## polar orthorhombic (Pca21) HfO2 with Mo on 6.25% of the cation sites and compensating vacancies on 3.12% of the cation sites, stress-free, one quasi-random Hf29Mo2O64 cell, uniform polarization reversal with oxygen crossing the cation planes, through Pbcm
r2SCAN+rVV10 results
mean travel of the anions relative to the cations: 0.685 Å
effective charge of an anion over its travel: -2.06 e

## ZrO<sub>2</sub> (polar orthorhombic Pca2₁) doped with Mg on 3.12% of the cation sublattice and charge-balanced by vacancies on 1.56% of O sites, (111) film at +2% biaxial strain, one quasi-random Zr31MgO63 cell, uniform polarization reversal with oxygen crossing the cation planes, through Pbcm
r2SCAN+rVV10 results
mean travel of the anions relative to the cations: 0.768 Å
effective charge of an anion over its travel: -2.00 e

## polar orthorhombic (Pca21) HfO2 with Lu on 12.5% of the cation sites and Nb on 12.5% of the cation sites, stress-free, one quasi-random Hf24Lu4Nb4O64 cell, uniform polarization reversal with oxygen crossing the cation planes, through Pbcm
r2SCAN+rVV10 results
mean travel of the anions relative to the cations: 0.687 Å
effective charge of an anion over its travel: -2.03 e

## Hf<sub>0.5</sub>Zr<sub>0.5</sub>O<sub>2</sub>:(Y,F) in the polar Pca2₁ phase, 6.25% cation-site Y and 3.12% anion-site F, stress-free, one quasi-random Hf15Zr15Y2O62F2 cell, uniform polarization reversal with the polar and spacer layers swapping roles
r2SCAN+rVV10 results
mean travel of the anions relative to the cations: 0.561 Å
effective charge of an anion over its travel: -1.92 e

## polar orthorhombic (Pca2_1) HfO<sub>2</sub>, Zr on 75% of cation sites, dopants filling adjacent cation planes in turn, planes normal to the polar phase's c axis, stress-free, Zr24Hf8O64 cell, uniform polarization reversal through the tetragonal structure
r2SCAN+rVV10 results
mean travel of the anions relative to the cations: 0.575 Å
effective charge of an anion over its travel: -1.96 e

## ZrO<sub>2</sub> (polar orthorhombic Pca2₁) doped with Sc on 6.25% of the cation sublattice and charge-balanced by vacancies on 1.56% of O sites, (001) film at -2% biaxial strain, one quasi-random Zr30Sc2O63 cell, uniform polarization reversal through the tetragonal structure
r2SCAN+rVV10 results
mean travel of the anions relative to the cations: 0.570 Å
effective charge of an anion over its travel: -2.04 e

## Hf<sub>0.5</sub>Zr<sub>0.5</sub>O<sub>2</sub> (polar orthorhombic Pca2₁) doped with Ca on 6.25% of the cation sublattice and charge-balanced by vacancies on 3.12% of O sites, stress-free, one quasi-random Hf15Zr15Ca2O62 cell, uniform polarization reversal with oxygen crossing the cation planes, through Pbcm
r2SCAN+rVV10 results
mean travel of the anions relative to the cations: 0.703 Å
effective charge of an anion over its travel: -1.99 e

## HfO<sub>2</sub>:Ti (Pca2₁, Ti on 6.25% of cation sites), (001) film at -3% biaxial strain, one quasi-random Hf30Ti2O64 cell, uniform polarization reversal with the polar and spacer layers swapping roles
r2SCAN+rVV10 results
mean travel of the anions relative to the cations: 0.622 Å
effective charge of an anion over its travel: -2.06 e

## Hf<sub>0.5</sub>Zr<sub>0.5</sub>O<sub>2</sub>:Ce (Pca2₁, Ce on 6.25% of cation sites), (111) film at -2% biaxial strain, one quasi-random Hf15Zr15Ce2O64 cell, uniform polarization reversal with the polar and spacer layers swapping roles
r2SCAN+rVV10 results
mean travel of the anions relative to the cations: 0.572 Å
effective charge of an anion over its travel: -1.96 e

## Hf<sub>0.5</sub>Zr<sub>0.5</sub>O<sub>2</sub> (polar orthorhombic Pca2₁) doped with Ca on 3.12% of the cation sublattice and charge-balanced by vacancies on 1.56% of O sites, (001) film at 0% biaxial strain, one quasi-random Zr16Hf15CaO63 cell, uniform polarization reversal with oxygen crossing the cation planes, through Pbcm
r2SCAN+rVV10 results
mean travel of the anions relative to the cations: 0.701 Å
effective charge of an anion over its travel: -2.01 e

## polar orthorhombic (Pca21) ZrO2 with N on 3.12% of the anion sites and compensating vacancies on 1.56% of the O sites, stress-free, Zr32O61N2 cell, uniform polarization reversal with the polar and spacer layers swapping roles
r2SCAN+rVV10 results
mean travel of the anions relative to the cations: 0.547 Å
effective charge of an anion over its travel: -2.00 e

## polar orthorhombic (Pca21) Hf0.5Zr0.5O2 with Mg on 3.12% of the cation sites and compensating vacancies on 1.56% of the O sites, (001) film at +2% biaxial strain, one quasi-random Zr16Hf15MgO63 cell, uniform polarization reversal through the tetragonal structure
r2SCAN+rVV10 results
remark: the tetragonal structure is no minimum here, so the path may pass by others
mean travel of the anions relative to the cations: 0.495 Å
effective charge of an anion over its travel: -1.88 e

## HfO<sub>2</sub> (polar orthorhombic Pca2₁) doped with Bi on 6.25% of the cation sublattice and charge-balanced by vacancies on 1.56% of O sites, stress-free, one quasi-random Hf30Bi2O63 cell, uniform polarization reversal through the tetragonal structure
r2SCAN+rVV10 results
remark: the tetragonal structure is distorted
mean travel of the anions relative to the cations: 0.529 Å
effective charge of an anion over its travel: -1.94 e

## HfO<sub>2</sub>:(Lu,Ta) in the polar Pca2₁ phase, on 6.25% and 6.25% of cation sites respectively, stress-free, one quasi-random Hf28Lu2Ta2O64 cell, uniform polarization reversal through the tetragonal structure
r2SCAN+rVV10 results
mean travel of the anions relative to the cations: 0.572 Å
effective charge of an anion over its travel: -1.95 e

## ZrO<sub>2</sub>:(La,F) in the polar Pca2₁ phase, 3.12% cation-site La and 1.56% anion-site F, stress-free, one quasi-random Zr31LaO63F cell, uniform polarization reversal with the polar and spacer layers swapping roles
r2SCAN+rVV10 results
mean travel of the anions relative to the cations: 0.566 Å
effective charge of an anion over its travel: -1.95 e

## wurtzite AlN alloyed with Er at 25% of the cation sites, stress-free, one quasi-random Al36Er12N48 cell, uniform polarization reversal through the layered hexagonal structure
r2SCAN+rVV10 results
mean travel of the anions relative to the cations: 1.124 Å
effective charge of an anion over its travel: -2.99 e

## ZrO<sub>2</sub>:Ti (Pca2₁, Ti on 6.25% of cation sites), (111) film at +1% biaxial strain, one quasi-random Zr30Ti2O64 cell, uniform polarization reversal with oxygen crossing the cation planes, through Pbcm
r2SCAN+rVV10 results
mean travel of the anions relative to the cations: 0.744 Å
effective charge of an anion over its travel: -2.03 e

## ZrO<sub>2</sub> (polar orthorhombic Pca2₁) doped with Cr on 12.5% of the cation sublattice and charge-balanced by vacancies on 3.12% of O sites, stress-free, one quasi-random Zr28Cr4O62 cell, uniform polarization reversal through the tetragonal structure
r2SCAN+rVV10 results
remark: the tetragonal structure is distorted
mean travel of the anions relative to the cations: 0.425 Å
effective charge of an anion over its travel: -1.94 e

## HfO<sub>2</sub>:(Gd,Nb) in the polar Pca2₁ phase, on 12.5% and 12.5% of cation sites respectively, stress-free, one quasi-random Hf24Gd4Nb4O64 cell, uniform polarization reversal with oxygen crossing the cation planes, through Pbcm
r2SCAN+rVV10 results
mean travel of the anions relative to the cations: 0.698 Å
effective charge of an anion over its travel: -2.03 e

## HfO<sub>2</sub> (polar orthorhombic Pca2₁) doped with Dy on 6.25% of the cation sublattice and charge-balanced by vacancies on 1.56% of O sites, stress-free, one quasi-random Hf30Dy2O63 cell, uniform polarization reversal with oxygen crossing the cation planes, through Pbcm
r2SCAN+rVV10 results
mean travel of the anions relative to the cations: 0.701 Å
effective charge of an anion over its travel: -2.03 e

## w-AlN:(Be,O) with Be substituting 4.17% of cations and O substituting 4.17% of anions, stress-free, one quasi-random Al46Be2N46O2 cell, uniform polarization reversal through the layered hexagonal structure
r2SCAN+rVV10 results
mean travel of the anions relative to the cations: 1.182 Å
effective charge of an anion over its travel: -2.92 e

## wurtzite ZnO with Sr on 33.3% of the cation sites, stress-free, one quasi-random Zn32Sr16O48 cell, uniform polarization reversal through the layered hexagonal structure
r2SCAN+rVV10 results
mean travel of the anions relative to the cations: 1.170 Å
effective charge of an anion over its travel: -2.02 e

## HfO<sub>2</sub>:Ce (Pca2₁, Ce on 6.25% of cation sites), (111) film at -2% biaxial strain, one quasi-random Hf30Ce2O64 cell, uniform polarization reversal with the polar and spacer layers swapping roles
r2SCAN+rVV10 results
mean travel of the anions relative to the cations: 0.576 Å
effective charge of an anion over its travel: -1.95 e

## wurtzite Al<sub>0.75</sub>Sc<sub>0.25</sub>N alloyed with La at 8.33% of the cation sites, (0001) film at -2% biaxial strain, one quasi-random Al32Sc12La4N48 cell, uniform polarization reversal through the layered hexagonal structure
r2SCAN+rVV10 results
mean travel of the anions relative to the cations: 1.217 Å
effective charge of an anion over its travel: -2.92 e

## polar orthorhombic (Pca21) Hf0.5Zr0.5O2, (001) film at +2% biaxial strain, one quasi-random Hf16Zr16O64 cell, uniform polarization reversal with oxygen crossing the cation planes, through Pbcm
r2SCAN+rVV10 results
mean travel of the anions relative to the cations: 0.723 Å
effective charge of an anion over its travel: -2.09 e

## polar orthorhombic (Pca21) ZrO2 with Al on 6.25% of the cation sites and compensating vacancies on 1.56% of the O sites, (001) film at +2% biaxial strain, one quasi-random Zr30Al2O63 cell, uniform polarization reversal with oxygen crossing the cation planes, through Pbcm
r2SCAN+rVV10 results
remark: the polar phase is strongly distorted
mean travel of the anions relative to the cations: 0.847 Å
effective charge of an anion over its travel: -2.05 e

## polar orthorhombic (Pca21) ZrO2 with Si on 6.25% of the cation sites, (001) film at -2% biaxial strain, one quasi-random Zr30Si2O64 cell, uniform polarization reversal with the polar and spacer layers swapping roles
r2SCAN+rVV10 results
mean travel of the anions relative to the cations: 0.410 Å
effective charge of an anion over its travel: -2.03 e

## wurtzite AlN alloyed with Mg and Ta at 16.7% and 8.33% of the cation sites, respectively, (0001) film at -3% biaxial strain, one quasi-random Al36Mg8Ta4N48 cell, uniform polarization reversal through the layered hexagonal structure
r2SCAN+rVV10 results
mean travel of the anions relative to the cations: 1.288 Å
effective charge of an anion over its travel: -2.92 e

## HfO<sub>2</sub> (polar orthorhombic Pca2₁) doped with Al on 6.25% of the cation sublattice and charge-balanced by vacancies on 1.56% of O sites, (111) film at +1% biaxial strain, one quasi-random Hf30Al2O63 cell, uniform polarization reversal through the tetragonal structure
r2SCAN+rVV10 results
remark: the tetragonal structure is distorted
mean travel of the anions relative to the cations: 0.459 Å
effective charge of an anion over its travel: -1.93 e

## layer-ordered yttrium-substituted HfO<sub>2</sub> in the polar oIII phase (Pca2_1, 12.5 cat.% dopant filling consecutive cation planes in turn normal to a, compensated by V_O on 3.12% of the O sublattice), stress-free, Hf28Y4O62 cell, uniform polarization reversal with oxygen crossing the cation planes, through Pbcm
r2SCAN+rVV10 results
mean travel of the anions relative to the cations: 0.738 Å
effective charge of an anion over its travel: -2.01 e

## HfO<sub>2</sub> (polar orthorhombic Pca2₁) doped with Ba on 3.12% of the cation sublattice and charge-balanced by vacancies on 1.56% of O sites, (001) film at -1% biaxial strain, one quasi-random Hf31BaO63 cell, uniform polarization reversal through the tetragonal structure
r2SCAN+rVV10 results
mean travel of the anions relative to the cations: 0.535 Å
effective charge of an anion over its travel: -1.99 e

## Hf<sub>0.25</sub>Zr<sub>0.75</sub>O<sub>2</sub>:Ce (Pca2₁, Ce on 3.12% of cation sites), stress-free, one quasi-random Zr24Hf7CeO64 cell, uniform polarization reversal with the polar and spacer layers swapping roles
r2SCAN+rVV10 results
mean travel of the anions relative to the cations: 0.569 Å
effective charge of an anion over its travel: -1.96 e